DFT results

With SevenNet-l3i5 (machine-learned potential), we obtain for Zr2HfGeO8 (space group No. 25) a mean atomic volume of 11.3 Å3/atom.
Calculations on Nb2SrBaO6 (space group No. 123) with PBE yield a mean atomic volume of 13.7 Å3/atom.
With PBEsol, we obtain for Ti3Ir3GeSi2 (space group P-62m) (at 12 GPa) a cell parameter a of 6.183 Å, a lattice parameter c of 3.781 Å, a volumetric mass density of 11.26 g/cm³, a mean nearest-neighbor separation of 2.451 Å and a mean distance d_avg of the 12 nearest atoms from the Ir site of 2.705 Å.
Calculations on In3AlSb4 (space group R3m) with revPBE yield a calculated bandgap energy of 0.21 eV.
Calculations on BiTiSc2O6 (space group No. 146) (under biaxial strain of +1.6% in the (11-20) plane) with PBEsol yield a maximum local spin moment of 0.321 μB, a strain energy of 3.541 meV/atom and a direction-averaged in-plane stress σip (positive for tension) of 3.101 GPa.
Calculations on Mo2Ta2Ge3Si5 (space group No. 38) with SCAN (remark: doubtful: it includes the strain energy of another functional's geometry) yield a formation energy per atom of -0.29 eV atom⁻¹.
With PET-OMat-S (machine-learned potential), we obtain for TaW2 (space group I4/mmm) a mean atomic volume of 16.8 Å3/atom.
Calculations on TiAl3-type Ga3Nb (P = 5 GPa) with MACE-MPA-0 (machine-learned potential) yield a lowest ω_opt(Γ) (< 0 if imaginary) of 98.36 cm-1.